Simulation summary

* ferrous selenate (FeSeO$_{4}$) (Cmcm): DFT (PBEsol) (remark: not the ground state; doubtful) mean nearest-neighbor separation 1.785 Å, unit-cell parameter b 6.955 Å, c-axis lattice parameter 5.843 Å
* rock salt lead monoselenide (Fm$\bar{3}$m), +1% biaxial strain parallel to (111), zero out-of-plane strain: DFT (PBEsol) mean nearest-neighbor separation 3.072 Å, shortest Se–neighbor distance in the first coordination shell 3.072 Å, largest Se–ligand distance in the first coordination shell 3.072 Å